{"compound": "amorphous HfO2 with 6.7 OH per nm²", "system": "full inhibitor layer of butyltrihydroxysilane (bound by Si(nBu)(OH)3 + OH* → SiC4H11O3* + H2O), 1.19 nm² cell, 4.2 molecules per nm²", "method": "r²SCAN+rVV10", "remark": "one patch of a glass that a learned potential made; sensitive to the site; some protons have moved", "highest occupied state of the slab referenced to the vacuum level [eV]": -6.14, "conduction-band edge of the slab with respect to the vacuum level [eV]": -1.73}
{"compound": "amorphous In-Ga oxide (In:Ga = 1:5)", "system": "H atom (neighbours Ga at 1.84 Å (which has 5 O); nearest O at 2.57 and 2.64 Å; H at 0.884 Å) at an O vacancy holding two H (charge +1; as H2; the missing O was bonded to 3 Ga; nearest metals Ga at 2.2 Å, Ga at 2.2 Å, Ga at 2.5 Å, In at 3.5 Å and Ga at 3.7 Å)", "method": "LAK on r²SCAN geometries", "remark": "not checked against measurements; a learned potential made the glass; it may ionize in a larger cell; this form is never the stable one in HSE06", "¹H isotropic hyperfine parameter a [MHz]": 176, "smallest-magnitude principal value of the ¹H hyperfine tensor [MHz]": 160, "principal value of A(¹H) with the second-largest magnitude [MHz]": 161, "largest-magnitude eigenvalue of the ¹H hyperfine matrix [MHz]": 206}
{"compound": "polar orthorhombic (Pca21) HfO2 with Al on 6.25% of the cation sites and compensating vacancies on 1.56% of the O sites", "system": "biaxially strained (-2%) (001) film, one Hf30Al2O63 special quasi-random supercell, monodomain state, direction 1 the long axis and direction 3 the polar axis, with P measured from fluorite", "method": "DFT (LDA)", "remark": "not checked against measurements", "piezoelectric charge constant d33,f of a clamped film, perpendicular to the film plane [pm/V]": -0.93}
{"compound": "substitutional Al on the Ti site in amorphous Ru50Ti50", "system": "averaged over sites", "method": "DFT (r2SCAN)", "remark": "not checked against measurements; a learned potential made the glass; only 1 site gave a value; sites were chosen for an easy hop of the host's atom", "impurity–vacancy binding energy with a neighboring V_Ti (positive values mean attraction) [eV]": 0.07, "energy barrier for hopping into an adjacent Ti vacancy [eV]": 1.23}